Computed values

We ran MACE-MPA-0 (machine-learned potential) on AgBiO2 in R-3m and found that its mean atomic volume is 18.9 Å³/atom.